formula	space group	system	functional	remark	result	expt.
TlY3N2	P63/mmc	neutral N vacancy	DFT-r2SCAN	-	vacancy-induced Δμ_tot 0.00 μB	-
ZnPt10Mn4Ge	P2/m	V_Mn^{0}	DFT-r2SCAN	-	vacancy-induced Δμ_tot 4.67 μB	-
MnGe	P4/mmm	-	DFT-r2SCAN	-	formation energy -0.03 eV atom⁻¹	-
Zn2Si2As3P	C2	-	r²SCAN+rVV10	-	formation energy -0.29 eV atom⁻¹	-
CoMn5	Cmmm	-	DFT-r2SCAN	-	V/N 13.6 Å³ per atom	-
NiCoSi	Pnma	-	DFT-r2SCAN	-	elongation of the equilibrium crystal shape 1.08; Wulff shape flatness 1; Wulff area fraction of the main facet family 27 %; area-weighted mean surface energy from the Wulff construction 2.10 J/m2; formation energy of a 5 nm nanoparticle -0.243 eV atom⁻¹; sphericity of the Wulff shape 0.96	-
PtZnGa	Pnma	-	MS2	-	crystallographic density Dx 12.31 g/cm^3; density of states at the Fermi level 0.24 per eV per atom	-
Ba7BiRu16O48	P31m	-	DFT-r2SCAN	-	crystallographic density Dx 5.57 g/cm^3; energy relative to competing phases 14 meV/atom; atomization energy per atom 5.12 eV atom⁻¹	-
Zr3SnO8	P-43m	-	DFT-r2SCAN	-	crystallographic density Dx 6.40 g/cm^3; energy relative to competing phases 48 meV/atom; atomization energy per atom 6.79 eV atom⁻¹	-
Pb2Li7	P-3m1	-	DFT-r2SCAN	-	formation energy -0.38 eV atom⁻¹	-
SnAg2BaS4	I222	-	DFT-r2SCAN	-	crystallographic density Dx 4.90 g/cm^3; energy relative to competing phases -44 meV/atom; atomization energy per atom 3.79 eV atom⁻¹	density = 4.99 g/cm³ (orthorhombic, single crystal, X-ray density)
NaOCN	R3m	-	DFT-HSE06	-	calculated band gap 5.96 eV	-
TaXe15N16H16O48F32	Cm	-	r²SCAN+D4	-	crystallographic density Dx 3.30 g/cm^3; energy relative to competing phases 150 meV/atom	-
(112) ZnAu5Pd2 surface	P4mm	-	DFT-r2SCAN	on the second side of (112), next to Pd	dissociation barrier of adsorbed H2S (r2SCAN) 0.18 eV; H2S dissociation TS energy (r2SCAN) -0.579 eV; dissociative chemisorption energy of H2S with fragments on neighbouring sites at the r²SCAN level -1.31 eV	-
In2Li2SiS6	Cc	-	the study of doping limits (r²SCAN, against HSE06's band edges)	-	n-type doping limit below the conduction band minimum 0.33 eV; p-type pinning energy relative to the VBM 0.93 eV	-
fergusonite LuNbO4	C2/c	interstitial Al	the study of a defect (r²SCAN, against HSE06's band edges)	-	ΔHf of the defect at EF = E_VBM + Eg/2 in its most favorable growth limit -0.38 eV; interstitial formation energy at mid-gap (elemental reference) -2.35 eV	-
CuZr2Sb3	P21/m	-	r²SCAN+rVV10	-	net spin moment 0.00 μ_B/atom	-
CaCs2F4	I4/mmm	-	DFT-r2SCAN	-	V/N 21.4 Å³ per atom	-
TiFeSb	F-43m	-	DFT-r2SCAN	-	net spin moment 0.33 μ_B/atom	-
Zn2CdTe3	Cc	-	HSE06+D3	-	net spin moment 0.00 μ_B/atom	-
ScMgCo4B4	Pmmn	no spin	DFT-r2SCAN	-	formation energy -0.39 eV atom⁻¹	-
spinel Rh2MnO4	-	-	DFT-HSE06	-	calculated minimum direct energy gap 2.76 eV; crystallographic density Dx 6.79 g/cm^3; energy relative to competing phases -62 meV/atom	-
VHfB4	P6/mmm	isolated Sr impurity	DFT-r2SCAN	-	enthalpy of dissolution per Sr atom 1.87 eV; Sr solution enthalpy at saturation 3.94 eV; change in crystal volume on incorporating a single strontium impurity 7.6 Å^3	-
Ta5Te2	I4/mmm	-	r²SCAN+rVV10	-	net spin moment 0.00 μ_B/atom	-